First-principles data

According to r2SCAN meta-GGA, orthorhombic RaSrNi2Si2 [C2221] has a density of 5.67 g/cm³, an energy above competing phases of 27 meV/atom, a cohesive energy of 4.11 eV/atom and a states at Fermi level of 0.67 per eV per atom.